Q: What does MS-PBEl give for Sc2GeO in P63/mmc?
A: The formation energy per atom is -1.74 eV per atom.

Q: What does WC give for SrZnC2N4 in Cmcm (remark: doubtful: it includes the strain energy of another functional's geometry)?
A: The formation energy per atom is -0.50 eV per atom.